First-principles data

At the r²SCAN+rVV10//rev-vdW-DF2 level, OOH on PF₃-precovered Ru(0001) (2.9 PF₃/nm²) (1.02 nm² cell) (remark: the same calculation in rev-vdW-DF2 missed its lab check on clean surfaces; an adsorbed state may be short-lived; a bond is so stretched that an adsorbate may be little more than its pieces; includes a transfer of charge that depends on the cell, and is probably overstated) shows a change in adsorbate binding energy from the clean surface (positive = weakened, negative = strengthened) of -0.10 eV.